Computed values

MACE-MPA-0 (machine-learned potential) run on tetragonal BaBi₂Mn₂ in I4/mmm, no. 139, under 2 GPa finished: volume = 27 Å³ per atom
LDA run on tetragonal MoSi in P4/nmm, no. 129 finished: volume = 14 Å³ per atom